Computed values

Crystal	Symmetry	Functional	θ_D from elastic constants [K]
CaYIr2Ga	Imm2	DFT (PBEsol)	266.5